| formula | space group | method | calculated band gap [eV] |
|---|---|---|---|
| LaSb3Te6 | R3m | optB86b-vdW | 0.33 |